Computed values

compound  case  method  remark  Bader charge on the reacting Ru atom in the transition state [e]  Bader charge on the reacting Al atom in the transition state [e]  Bader charge on the reacting C atom in the transition state [e]
bare Ru(0001)  reaction AlMe3 → AlMe2* + Me* (AlMe3 = trimethylaluminium) at a full inhibitor layer of aniline (bound by aniline → C6H6N* + ½ H2; 1.9 per nm²), less one molecule per cell,, 1.57 nm² cell  r2SCAN+rVV10  other bonds change too  0.06  1.94  -0.31